compound	space group	system	functional	cell volume per atom [A^3/atom]
CaMn2SbBi	P3m1	-0.8% strain applied along the [11-20] axis	DFT-LDA	23